First-principles data

## O$_2$ on GaN(10$\bar{1}$0) with every top Ga capped by one OH and every top N capped by one H, undissociated, 1.01 molecules/nm²
r2SCAN+rVV10 results
d$_{min}$(O_ads···H_surf), nonbonded: 2.62 Å
largest change in d(O–O) from the free to the adsorbed molecule: 0.000 Å